DFT results

Li2SeO3 (Cc, No. 9) by MACE-MPA-0 (machine-learned potential) -> formation energy -1.7 eV/atom; vs lab value: Li2SeO3 (phase not stated): formation enthalpy -1031.8 kJ/mol (298 K, solution calorimetry)
Ta4Se5S3 (Cm, No. 8) by r²SCAN+D3(BJ) -> formation energy -1.1 eV/atom
InGa2Al2Sb5 (Imm2, No. 44) by GGA-PBEsol -> formation energy -0.1 eV/atom
VWSi4 (F222, No. 22) by DFT-LDA -> formation energy -0.4 eV/atom
CaTiN2 (P-6m2, No. 187) by SevenNet-l3i5 (machine-learned potential) -> formation energy -0.9 eV/atom
ScTaInC (P63mc) by GGA-PBEsol -> formation energy -0.6 eV/atom
LiSnNO (Pca2_1, No. 29) by PBE+D3(BJ) -> formation energy -0.9 eV/atom
Sn2S3Se (P3m1, No. 156) by PBE+D3(BJ) -> formation energy -0.5 eV/atom
CoPt2Ni3Si6 (P4mm, No. 99) by r²SCAN (remark: doubtful: it includes the strain energy of another functional's geometry) -> formation energy -0.4 eV/atom
Ir2GeSi (P4/mmm, No. 123) by PET-OMat-S (machine-learned potential) -> formation energy -0.3 eV/atom
Ge2C (P3m1) by GGA-PBEsol -> formation energy 0.5 eV/atom
Ca2ZrTiO6 (Pmm2, No. 25) by MACE-MPA-0 (machine-learned potential) -> formation energy -3.3 eV/atom
NbZrCrN3 (I4mm, No. 107) by SevenNet-0 (machine-learned potential) (remark: not the ground state) -> formation energy -1.0 eV/atom
Ni2Sb2S3Se3 (R3, No. 146) by optB88-vdW -> formation energy -0.2 eV/atom
ScGaN2 (C2/m) by TPSS (remark: doubtful: it includes the strain energy of another functional's geometry) -> formation energy -1.0 eV/atom
TiSiC2 (R3m, No. 160) by GGA-PBE -> formation energy 0.2 eV/atom
CoRh2 (Fm-3m) by SevenNet-0 (machine-learned potential) -> formation energy 0.4 eV/atom
Sr2HfRuO6 (I4/m, No. 87) by DFT-LDA (remark: doubtful: it includes the strain energy of another functional's geometry) -> formation energy -3.0 eV/atom
Ta2O5 (C2/m, No. 12), initial symmetry C2/m by DFT-LDA -> formation energy -3.1 eV/atom; vs lab value: Ta2O5 (phase not stated): formation enthalpy -2047 kJ/mol, or -3.0308 eV/atom (298 K)
In4P3As (P-4m2, No. 115) by GGA-PBE -> formation energy -0.2 eV/atom
PbTi2GeO6 (P4mm, No. 99) by DFT-LDA -> formation energy -2.5 eV/atom
CdSnMoO6 (P312) by GGA-PBE -> formation energy -1.5 eV/atom
Al4PAs2Sb (Amm2) by GGA-PBE -> formation energy -0.4 eV/atom
Pb5SSeTe3 (I4mm, No. 107) by DFT-LDA -> formation energy -0.4 eV/atom